First-principles data

| Compound | Space group | Case | Theory | Result | experimental value |
|---|---|---|---|---|---|
| TaPt | Cmcm, no. 63 | - | PET-OMat-S (machine-learned potential) | lowest optical phonon at the zone centre (negative if imaginary) 76.87 cm⁻¹ | - |
| SrSiO3 | Pm-3m, no. 221 | at 15 GPa | PBEsol | lowest optical phonon at the zone centre (negative if imaginary) 273.4 cm⁻¹; mean electronic relative permittivity 3.923; long-wavelength refractive index (mean over directions) 1.981; birefringence (extraordinary less ordinary index) 0.000 | SrSiO3 (monoclinic) at ambient pressure: refractive index = 1.637 (at 589 nm, larger of two listed indices) |
| ReTiB2 | Amm2, no. 38 | - | PBEsol | lowest optical phonon at the zone centre (negative if imaginary) 212.1 cm⁻¹ | - |
| ordered Ta0.5Nb0.5GeSi | C2/m, no. 12 | - | MACE-MPA-0 (machine-learned potential) | lowest optical phonon at the zone centre (negative if imaginary) 114.2 cm⁻¹ | - |
| Ruddlesden-Popper Ba2SnO4 | I4/mmm, no. 139 | +1.5% shear strain between [001] and [100] | PBEsol | lowest optical phonon at the zone centre (negative if imaginary) 86.68 cm⁻¹ | - |
| P2S3 | Pmn21, no. 31 | - | rVV10 | lowest optical phonon at the zone centre (negative if imaginary) 57.25 cm⁻¹ | - |
| ordered Ge0.25Si0.75 | R3m, no. 160 | - | GFN1-xTB (tight binding) | lowest optical phonon at the zone centre (negative if imaginary) 60.11 cm⁻¹ | - |
| ScPdGa5 | P4/mmm, no. 123 | - | PBEsol | lowest optical phonon at the zone centre (negative if imaginary) 89.01 cm⁻¹; resistivity from phonons at 300 K (in the basal plane) 13.10 μΩ cm; resistivity from phonons at 300 K (along c) 31.89 μΩ cm; electron-phonon coupling constant λ 0.487; electrons' mean free path at 300 K 7.626 nm | - |